{"formula": "zinc(II) sulfate (ZnSO4)", "sg": "Pnma", "xc": "r2SCAN", "bandgap pressure coefficient αP [meV/GPa]": 61.1, "computed band gap volume deformation potential [eV]": -4.71, "computed derivative of the smallest direct gap with respect to ln V [eV]": -4.91, "B [GPa]": 77.2}